Computed values

crystal	space group	case	functional	remark	result
Pd in place of one Mo atom 4.1 Å below the Si-terminated Mo3Si(110) surface	-	-	rev-vdW-DF2	this method missed its lab check on pure metals	substitutional energy of Pd at the Mo site (μ_Pd and μ_Mo from the pure solids) 1.25 eV
interstitial H atom in the vicinity of the a-Y2O3/a-SiO2 interface	-	5.6 Å from interface 2 on the a-Y2O3 side, q = +1: 1 O + 1 Y neighbours, q = -2: 4 Y neighbours	TASK	one site in one model; the H stays a proton, with its electrons on the stack's own atoms; its depth differs with its charge; the same calculation in HSE06 missed its lab check	effective correlation energy U for defect charge q = 0 -2.51 eV; effective correlation energy U for defect charge q = -1 4.21 eV
RuSi	No. 221	vacancy-assisted Zn migration, Si sublattice, paired with V_Si, rich limits at the elemental references or the onset of spontaneous vacancy formation, other compounds not considered	PBEsol on r2SCAN geometries	the same calculation in r2SCAN missed its lab check; may not be converged with the cell's size; diffusion in real samples may be far faster	diffusion activation energy at the equilibrium vacancy concentration under Ru-rich conditions 2.21 eV; diffusion activation energy at the equilibrium vacancy concentration under Si-rich conditions 3.13 eV
interstitial O near the interface of SiO2 on 4H-SiC(11-20)	-	0.0 Å into the amorphous SiO2 from interface 1, bonded to 3 Si at charge +2, bonded to 2 Si at charge -2	DFT-HSE06	one site in one model; the defect moves or rebonds away from this site; this method missed its lab check; includes rebonding	ΔQ = (Σ mi ΔR_i²)^½ between charge states 0 and -2 15.5 amu^½ Å
bare (111)-oriented aluminum surface	-	ordered monolayer of the thiol C6HF5S (R-SH → RS* + ½ H2, R = pentafluorophenyl), 2.9 molecules per square nanometre, with 1 in the computational cell	optB88-vdW on rev-vdW-DF2 geometries	not checked against measurements; a thicker slab binds a little more weakly	energy change per molecule on reaction of the gas with the uncoated surface (negative if energy is released) -1.71 eV
beta-Si3N4	No. 176	Si-site Pd (PdSi), charge -2, spin 1, about Cs symmetry, nucleus: N with 2 Si at 1.65 Å and 1 Pd at 2.06 Å, 2.06 Å from the atom with the most spin	DFT-HSE06	-	¹⁴N Fermi contact hyperfine constant 22.6 MHz; axial part b of the ¹⁴N hyperfine interaction (A∥ = a_iso + 2b) 4.42 MHz; ¹⁴N nuclear quadrupole coupling constant -2.16 MHz; asymmetry parameter η 0.26; local spin population from Voronoi analysis 0.176 electrons; net s-electron spin within the atom's projector augmented-wave sphere 0.017 electrons
adsorbed SiH2OC(CH3)(CHC(CH3)(O)) on Rh(100)	-	-	optB88-vdW//rev-vdW-DF2	the same calculation in rev-vdW-DF2 missed its lab check; some starts fell apart, so it may be short-lived	ΔE_form (ref. CH4(g), H2O(g), SiH4(g), H2(g)) 1.90 eV
amorphous In-Ga-Zn-O (In:Ga:Zn = 1:2:1)	-	Ga atom (bonded to 5 O; 3.89 Å from the defect) at interstitial H (charge +1; as a hydroxyl; nearest metals Ga at 2.5 Å, In at 2.7 Å, In at 3.0 Å, Zn at 3.0 Å and Ga at 3.1 Å)	DFT-r2SCAN	such values missed their lab check; a learned potential made the glass	gallium-71 quadrupolar coupling C_Q 14.3 MHz; electric field gradient asymmetry parameter 0.17
Ni substituting for Al at the Σ9 (221)[1-10] symmetric tilt grain boundary in CsCl-type RuAl	-	3.75 solute atoms per nm²	PBEsol + Landauer transport	the same calculation in r2SCAN missed its lab check on pure metals' clean boundaries; may not be converged	added area-specific resistance vs. the undoped boundary 0.38 fΩ m²; specific resistance 1.20 fΩ m²; average reflection probability R 62.3 %; Landauer conductance per unit cross-sectional area 0.5195 ×10¹⁵ S/m²
Cl-doped amorphous In-Ga-O (one Cl_O, In:Ga = 1:2)	-	at the oxygen site bound to gallium at 1.94 and 1.97 Å and to indium at 2.19 Å before defect formation	HSE06 (relaxed in HSE06)	a learned potential made the glass; not checked against measurements; one site in one model	Fermi level, counted upwards from the conduction band minimum, at which the ion takes two electrons and parts into a neutral O vacancy and a distant ion (charge +1) 0.83 eV
alpha-quartz SiO2	-	P–C defect pair (PSi–CO), lowest-energy configuration for each charge state	DFT-HSE06	not checked against measurements	(1+/0) defect level above the top of the valence band 3.24 eV; pressure derivative of the (+1/0) level position above the valence-band maximum 0 meV/GPa; d(EC − ET)/dp, +1/0 level 105 meV/GPa
gas-phase oxidative-addition pathway from Rh(CH2CHCH2)(CO) + H2S to RhH(CH2CHCH2)(SH)(CO)	-	-	CCSD(T)//ωB97X-D3(BJ)	the same calculation in ωB97M-V missed its lab check on transition metals' reaction enthalpies	ΔHr(T = 298 K) -94.4 kJ mol⁻¹